MnCoNiTl in F-43m by DFT (PBEsol) → elastic Debye temperature 306.1 K
Al2 Ga1 N1 P2 in #156, +0.5% biaxial strain in the (0001) plane by hybrid DFT (HSE06) (remark: doubtful: the cell may not be fully relaxed) → calculated band gap 0.89 eV
Hf1 Mo1 Zn1 Zr1 in #99 by DFT (LDA) → formation energy -0.20 eV per atom
Al5 W1 in #155, +3.6% uniaxial strain along [1-100], other dimensions held by DFT (PBEsol) → density of states within about 0.2 eV of the Fermi level 0.260 states/eV per atom, energy relative to the unstrained cell 12.32 meV/atom, uniaxial stress, positive in tension 6.801 GPa